crystal  space group  case  theory  remark  specific surface energy [J m⁻²]
orthorhombic Sc-Hf-Ni compound ScHfNi(001) surface  Pnma, orthorhombic  thickness t = 11.4 Å  r2SCAN+rVV10  -  2.03
PdTeI  P42/mmc  (001) surface, 11.2 Å film  LDA  doubtful: it includes the strain energy of another functional's geometry  0.31
PtCu3  I4/mmm  (100) surface, 3.7 Å film  MEAM (force field)  -  1.61
orthorhombic yttrium iridium silicide (YIrSi)  Pnma, orthorhombic  (010) surface plane, thickness t = 4.2 Å  HSEsol  doubtful: it includes the strain energy of another functional's geometry  1.78
TiIrZn2  P21/m  (100) surface, 9.9 Å film  SCAN+rVV10  doubtful: it includes the strain energy of another functional's geometry  1.72
orthorhombic Ta-Ru compound Ta11Ru(001) surface  Immm, orthorhombic  thickness t = 20.6 Å  HSE06  doubtful: it includes the strain energy of another functional's geometry  2.78
rutile VO2  P42/mnm  (100) surface, 4.5 Å film  r2SCAN  -  0.92
hexagonal La2O2S(11-20) surface  P-3m1, trigonal  thickness t = 8.0 Å  LDA  doubtful: it includes the strain energy of another functional's geometry  1.12
orthorhombic KPbF2Br(100) surface  Cmcm, orthorhombic  thickness t = 11.9 Å  r2SCAN  -  0.34
trigonal Mg-La-Au-Zn compound MgLaAu2Zn2(11-20) surface  P-3m1, trigonal  thickness t = 6.7 Å  PET-MAD-S 1.6 (machine-learned potential)  -  1.14
tetragonal zirconium nitride (Zr4N5)  I4/m, tetragonal  (100) surface plane, thickness t = 7.2 Å  HSE06  doubtful: it includes the strain energy of another functional's geometry  1.48
tetragonal Sc-Ru-In compound ScRuIn(110) surface  I4mm, tetragonal  thickness t = 7.1 Å  PBEsol  -  1.59